Computed values

compound; symmetry; functional; density [g/cm³]; energy above competing phases [meV/atom]; cohesive energy [eV/atom]; states at Fermi level [per eV per atom]
monoclinic Ni3 Se1 Te1; P2₁/m; r²SCAN+rVV10; 8.11; 56; 4.16; 0.60